Simulation summary

crystal, space group, system, theory, lowest optical-branch frequency at the BZ center (negative for an imaginary mode) [cm^-1], mean clamped-ion dielectric constant, zero-frequency electronic refractive index (directional average)
tetragonal RbCaH2F, No. 123, uniaxial [100] strain of -0.8%, GGA-PBEsol, 66.77, 2.899, 1.703